According to LAK on r2SCAN geometries, an O atom (bonded to 3 Ga; 3.74 Å from the defect) at interstitial H (charge -1; as a hydroxyl; nearest metals Ga at 2.4 Å, In at 2.4 Å, Zn at 2.4 Å, In at 2.7 Å and Ga at 3.4 Å) in amorphous InGaZnO4 cooled from the melt at 3 K/ps (remark: such values missed their lab check; a learned potential made the glass; metals trap two of the electrons, and in HSE06 such forms are almost never as stable as charge +1; includes a lasting rearrangement of the glass) has an electric quadrupole coupling constant C_Q of the O-17 nucleus of 4.33 MHz.